| crystal | space group | system | functional | result |
|---|---|---|---|---|
| ZnInON | Pca21 | - | r2SCAN | E_form -0.8 eV atom⁻¹ |
| Ge1 Mn2 O6 | P42/mnm, no. 136 | - | r2SCAN+U with the gap of HSE06, with independent particles | film extinction coefficient at 193 nm 1.81; film n at 193 nm 2.18 |
| magnesium aluminum silicide (Mg2Al3Si5) | Pm, no. 6 | (101) facet | r2SCAN | specific surface energy 0.8 J m⁻² |
| Mo4TcGeB2 | I4/mcm | - | r2SCAN | E_form -0.3 eV atom⁻¹ |
| zirconium niobium nitride (ZrNbN) | P4/mmm, no. 123 | spin-orbit: if heavy | isotropic Eliashberg theory in r2SCAN | superconducting T_c within the isotropic approximation to Eliashberg theory 7.0 K |
| Cl1 H4 N1 | P4/nmm, no. 129 | - | r2SCAN | energy separation from the first inflection point to the first maximum 0.5 eV |
| lutetium copper tantalum oxide (LuCu6Ta7O22) | P2/c, no. 13 | - | r2SCAN+U | modulus of rigidity 40 GPa; Young's modulus 114 GPa |
| calcium vanadium oxide (Ca3V2O8) | C2/c, no. 15 | element: H | the filling of voids (r2SCAN) | inserted H per f.u. 2 |
| Cr2 Se1 Te2 | P63/mmc, no. 194 | - | r2SCAN+rVV10 | E_form -0.6 eV atom⁻¹ |
| LiInGa2 intermetallic | P4/mmm, no. 123 | - | r2SCAN | cell volume per atom 18 A^3/atom |
| Mo5Ru intermetallic | P-3m1, no. 164 | (02-21) facet | r2SCAN+rVV10 | workfunction 3.9 eV |
| Ba1 O9 Pb2 Rb2 U1 | P-3c1, no. 165 | - | HSE06 | E_form -2.0 eV atom⁻¹ |
| As1 S2 Tl1 | P-1, no. 2 | - | r2SCAN | magnetic moment 0.0 μB/atom |
| HfZrNbAl intermetallic | Amm2, no. 38 | - | r2SCAN | density 8.27 g/cc; energy above the lowest-energy combination of other phases 46 meV/atom; cohesion energy 5.77 eV atom⁻¹; Fermi-level density of states 0.72 per eV per atom |
| CuBe2BS4 | Pmn21 | - | r2SCAN | static dielectric constant ε_0 8 |
| MnCu intermetallic | P4/nmm, no. 129 | - | r2SCAN, at 300 K with vibrations | phonon-corrected volume V at room temperature from the r2SCAN meta-GGA 13.12 A^3/atom |